Compound, System, Theory, Remark, Result
α-cristobalite SiO2(101) with 4.9 single silanols per nm², "band of the Si-O stretch of O bonded to In and Si (one mode per cell) at the reacting site after the step O-H* + InMe3 → O-InMe2* + CH4, 1.6 nm² cell", DFT (PBEsol), such values missed their lab check in r2SCAN+rVV10; the product may have lower forms, harmonic wavenumber 980 cm-1
bare a-Al₂O₃ slab, "reaction Al* + 3 HCl(g) + pyridine(g) → Al vacancy holding 3 H + AlCl3(py)(g) (py = pyridine) at a top Al atom (originally bonded to 3 O), 1.11 nm² supercell", HSE06-D3(BJ)//r2SCAN+rVV10, not checked against measurements; one patch of a glass that a learned potential made, overall reaction energy per atom removed -3.84 eV
amorphous InGaZnO4 of low density (4.75 g/cm³), "Zn atom (bonded to 4 O at 1.93 to 2.05 Å), defect-free, quenched sample 1", DFT (r2SCAN), such values missed their lab check; a learned potential made the glass, quadrupole coupling C_Q of ⁶⁷Zn -15.9 MHz; field-gradient asymmetry η 0.64
reaction Ru(CH2CHCHCH2)(PhEt)(g) + 12 O2(g) → Ru(s) + 12 CO2(g) + 8 H2(g), PhEt: ethylbenzene, optB88-vdW//rev-vdW-DF2, "this method missed its lab check, putting depositions too far uphill", electronic reaction energy -47.80 eV; reaction free energy with each gas at 1 bar (200 °C) -52.63 eV; reaction free energy with each gas at 1 bar (300 °C) -53.41 eV; reaction free energy with each gas at 1 bar (400 °C) -54.21 eV
the gas-phase dissociation MgH(OH) → MgH + OH, -, B2GP-PLYP-D3(BJ)//ωB97X-D3(BJ), not checked against measurements, bond dissociation energy at 0 K 4.73 eV
clean (110) surface of molybdenum, "surface Mo atom (bonded to 10 Mo, and to 2 C and Mo of the adsorbate; 0.2 Å above the adsorbate-free surface's top heavy atom; one of 2 alike) beside intact adsorbed Mo(C6H6)2, θ = 0.89 nm⁻²", r2SCAN+rVV10, "partly dissociated, with a bond stretched by over 18%; at best metastable, as a reacted form is lower", shortest bond length Mo-Mo 2.74 Å; longest bond length Mo-Mo 3.28 Å; shortest bond length Mo-C (to the adsorbate) 2.27 Å; longest bond length Mo-C (to the adsorbate) 2.42 Å; bond length Mo-Mo (to the adsorbate) 3.28 Å
gas-phase reaction Pb(NEtMe)2 → Pb(NEtMe) + NEtMe, -, ωB97M(2)//PBE0-D3(BJ), not checked against measurements, bond dissociation enthalpy at 298 K 197.7 kJ/mol
Pca2_1 HfO₂ (001) slab in vacuum (6 cation layers), "polar axis along c, 4 H₂O adsorbed on each surface and 1 H⁺ transferred from the positive to the negative surface per 26 Å² cell", PBEsol on r2SCAN+rVV10 geometries, not checked against measurements; some molecules are loosely bound and turn easily; sensitive to the arrangement of H, vacuum level at the polarization's positive face minus that at its negative face -0.07 eV
hexagonal wurtzite AlN(0001) slab between the Ta-terminated (111) surfaces of two TaC electrodes shorted together, "8 cation layers, rock-salt TaC strained to match the film, abrupt interfaces, single domain, layers numbered along the polarization direction", r2SCAN+rVV10, not checked against measurements, density of states at the Fermi level in cation plane 7 0.0068 per eV per cation; density of states at the Fermi level in cation plane 8 0.012 per eV per cation
the gas-phase reaction MoO2Br2 + Si(OSiH3)3 → MoO2Br + SiBr(OSiH3)3, "second reactant: a molecular model of an E′ centre, which is a threefold Si with an unpaired electron; surface modeled: silica", ωB97M-V//ωB97X-D3(BJ), "not checked against measurements; part of the path wasn't followed, so the barrier may be higher", "transition-state enthalpy at 298 K (relative to the separated reactants, doublet path) -10.9 kJ/mol"
borophosphosilicate glass with three B and two P to 14 Si (modelled as Si28B6P4O75), "reaction B-O + HF → B-F + H-O of one molecule with one B-O bond, mean over 3 typical bonds", rev-vdW-DF2 on r2SCAN+rVV10 geometries, the same calculation in r2SCAN+rVV10 missed its lab check on reaction energies; the glass is a bond-switching model; at some sites the attacked bond doesn't fully break, "reaction energy (from the free gas and the empty glass, negative if favourable) -0.24 eV"
elemental silicon (Si), "Te_Si-Cᵢ, C1-symmetric defect with net charge +2", HSE06 at r2SCAN's lattice, -, "bond length C-Si (the shortest at the defect, 64-site cell, one k-point) 1.785 Å"
clean TiN(100) slab, "Cl atom (bonded to Al, and to Ti of the surface; one of 3 alike) of intact adsorbed AlCl3, θ = 0.86 nm⁻²", RPBE ΔSCF on r2SCAN+rVV10 geometries, not checked against measurements, "core-level Cl 2p3/2 binding-energy shift (relative to Cl bonded to Al in gaseous AlCl3, after adding the adsorbate-free surface's work function) -3.43 eV"
gas-phase ion-pair formation e⁻ + HfH(NMe2)2 → Hf(NMe2)2⁺ + H⁻ + e⁻, -, ωB97M-V//ωB97X-D3(BJ), not checked against measurements, thermochemical threshold energy at 0 K 8.05 eV
substitutional Hf at the Ni site 4.0 Å below the Ni/Si-terminated NiSi(111) surface, unit cell with b < a < c, RPBE on rescaled rev-vdW-DF2 geometries, "the same calculation in rev-vdW-DF2 missed its lab check on pure metals; metastable, as a structure with a displaced host atom lies lower", "substitution energy (Hf taken from solid Hf, Ni returned to ferromagnetic solid Ni) 1.83 eV"
beta-trisilicon tetranitride, "Feᵢ migration, path: the lowest for long-range travel along one line, charge +1", DFT (PBEsol), the supercell may bias an open shell's anisotropy; not checked against measurements, slope of the migration barrier with tensile biaxial strain in the (001) plane -52 meV/%; slope of the migration barrier with tensile strain under uniaxial stress along [100] (minimum over orientations) -30 meV/%; slope of the migration barrier with tensile strain under uniaxial stress along [100] (maximum over orientations) 5 meV/%